| crystal | symmetry | functional | volume [Å³/atom] |
|---|---|---|---|
| La2IrPdCu intermetallic | #129 | DFT-r2SCAN | 23 |
| La3Ag3Au2 intermetallic | #189 | DFT-r2SCAN | 26 |
| HfIrGe (hafnium iridium germanide) | #62 | DFT-r2SCAN | 16 |
| ZrTiGe2Sb2 | P4mm | DFT-r2SCAN | 20 |